Simulation summary

Crystal & Symmetry & System & Theory & Remark & Result \\
\hline
Mg2 O4 Si1 & Cmc2₁ & Co incorporated on the Mg sublattice (Co_Mg) (6-fold site), x_Co = 5% & SOGGA11 & - & total magnetization of the cell 2.998 μB; largest atomic spin magnetic moment 2.550 μB \\
Pt1 Sc1 Sn1(11-20) slab & P6₃mc & film 9.0 angstroms in thickness & PBEsol & - & density of states within about 0.2 eV of the Fermi energy 0.639 states/eV per atom \\
Al6 Cu2 Ru1(10-11) slab & P-3m1 & film 9.9 angstroms in thickness & vdW-DF3-opt2 & - & WF 4.3 eV \\
SnGeSe2 & - & As substituting for Se (next to 2 Ge and 1 Sn) in a sheet, 1 in 16 & PBEsol & doubtful & WF 4.5 eV \\